Simulation summary

| Crystal | Symmetry | System | Method | Remark | Result | observed |
|---|---|---|---|---|---|---|
| Mg4S3Te | Pm | +2.25% uniaxial strain along [010] | r2SCAN meta-GGA | - | longest S–X distance (X = first-shell neighbor) 2.499 Å; mean strain normal to the load axis -0.852 % | - |
| Ru3AgS3 | P63/m | on the lattice of Mo3AgS3 | SCAN | - | density of states within about 0.4 eV of the Fermi energy 0.681 states/eV per atom | - |
| zinc-blende silicon carbide | - | (111) biaxial strain, ε∥ = +1%, ε⊥ = 0 | r2SCAN meta-GGA | - | computed minimum direct band gap 4.984 eV | unstrained SiC (3C, F-43m): smallest direct gap 6.0 eV (298 K) |
| gallium(III) phosphide | No. 166 | (0001) plane strained biaxially by +2.4% | GGA-PBEsol | doubtful | static dielectric constant κ 14.3 | unstrained GaP (phase not stated): static permittivity 10.86 (75.7 K, low-frequency capacitance) |
| ScIn3C3 | No. 187 | - | DFT-LDA | - | formation enthalpy 0.99 eV per atom | - |
| ordered Sn0.375Si0.125Ge0.5 | No. 146 | (0001) plane strained biaxially by +1% | r2SCAN meta-GGA | - | perpendicular strain ε⊥ along the (0001) normal -0.673 % | - |
| L12 Ni3Fe | No. 221 | - | MACE-MPA-0 (machine-learned potential) | without LO-TO splitting | highest optical phonon frequency at Γ 268 1/cm | - |
| cubic RbPbI3 | Pm-3m | - | r2SCAN meta-GGA | - | computed minimum direct band gap 1.713 eV | - |
| Al3As2Sb | No. 156 | +1.5% strain along [0001], no Poisson relaxation | PBE+D3 | - | computed band gap Eg 0.62 eV | - |
| AsBNP | No. 156 | - | PBE+D4 | - | cell volume per atom 13.7 Å³/atom | - |
| BaSr2Ti3O9 | No. 65 | - | r2SCAN meta-GGA | - | length of lattice vector a 5.579 Å; cell parameter along the b axis 16.72 Å; c 3.940 Å; crystal density 5.424 g/cm^3; avg. NN distance rNN 2.124 Å | - |
| ordered AlSe0.5S0.5 | - | sheet | DFT-LDA | - | min. optical phonon freq. at Γ (imag. as negative) 72.29 1/cm | - |